Simulation summary

We ran LAK on C2 N3 Ta2 W3 [P3m1] and found that its N(E) within ~0.2 eV of EF is 0.185 states/eV per atom.

We ran PBEsol on Si2 Ta2 Ti1 [P4/mbm] and found that its N(E) within ~0.2 eV of EF is 0.290 states/eV per atom.

When Pd6AgAl2 [Fmmm] is calculated with HSE12, the N(E) within ~0.2 eV of EF is 0.240 states/eV per atom.

When Ni6 Sn1 Sr2 [C2/m] (+0.5% uniaxial strain along [100]) is calculated with PBEsol, the N(E) within ~0.2 eV of EF is 0.876 states/eV per atom, the ΔE vs. the undeformed cell is 0.115 meV per atom and the uniaxial stress σ (positive in tension) is 0.345 GPa.

When Nb3 Si2 Zr1 [Fmm2] is calculated with PBEsol, the N(E) within ~0.2 eV of EF is 0.666 states/eV per atom.

We ran optPBE-vdW on Hf3 Ni1 Pt1 Zr3 [R3] and found that its N(E) within ~0.2 eV of EF is 1.233 states/eV per atom.

When La1 O6 Os1 Ra2 [Fm-3m] (+3% biaxial strain in the (001) plane) is calculated with PBEsol, the N(E) within ~0.2 eV of EF is 0.213 states/eV per atom, the spin polarization near the Fermi level is 47.48 %, the maximum site-projected spin moment is 1.918 μB, the ΔE vs. the undeformed cell is 23.36 meV per atom and the ⟨σ∥⟩ (tension positive) is 7.596 GPa.

When Ag1 Pd1 Sn6 [R-3] is calculated with LDA, the N(E) within ~0.2 eV of EF is 0.451 states/eV per atom.

We ran r2SCAN-L on Nb2 Pt1 Zr1 [Ama2] (at 1.5 GPa) and found that its N(E) within ~0.2 eV of EF is 0.670 states/eV per atom.

We ran HSE06 on SnPbAs2 [R3m] and found that its N(E) within ~0.2 eV of EF is 0.437 states/eV per atom and its average Fermi velocity is 7.498 10⁵ m/s.

When Ga2 Pt1 Sn1 Sr1 [I4mm] (at 10 GPa) is calculated with PBEsol, the N(E) within ~0.2 eV of EF is 0.354 states/eV per atom.

When Ta3NbMo4 [P4/mmm] is calculated with r2SCAN, the N(E) within ~0.2 eV of EF is 0.657 states/eV per atom.

We ran PBEsol on Ge1 Ir1 La2 [P2_1/m] and found that its N(E) within ~0.2 eV of EF is 0.871 states/eV per atom.

When Al2 Ga1 Zr1 [P4/mmm] is calculated with HSE06, the N(E) within ~0.2 eV of EF is 0.436 states/eV per atom, the average Fermi velocity is 7.180 10⁵ m/s, the Hill shear modulus is 58.44 GPa, the E_Hill is 148.0 GPa, the elastic constant C11 is 180.4 GPa and the elastic constant C12 is 80.73 GPa.

We ran MGGAC on MnWP2 [P63/mmc] and found that its N(E) within ~0.2 eV of EF is 0.389 states/eV per atom and its maximum site-projected spin moment is 2.504 μB.

When ordered Mg0.25Cd0.75Se0.75Te0.25 [Pmm2] (+1% biaxial strain in the (001) plane) is calculated with PBEsol+D3(BJ), the N(E) within ~0.2 eV of EF is 0.242 states/eV per atom.